First-principles data

CeFeGe₃ (I4mm, #107), 5 GPa by PET-OMat-S (machine-learned potential) → min. optical phonon freq. at Γ (imag. as negative) 107.9 cm^-1
Ti₃MoAl₂C₂ (P3m1, #156) by HSE06 → min. optical phonon freq. at Γ (imag. as negative) 97.27 cm^-1
YCuTe2O8 (P-1), on the lattice of YCuW2O8 by r2SCAN → min. optical phonon freq. at Γ (imag. as negative) -63.69 cm^-1
NbGa3 (I4/mmm), +1.6% uniaxial strain along [001], other dimensions held by r2SCAN → min. optical phonon freq. at Γ (imag. as negative) 77.74 cm^-1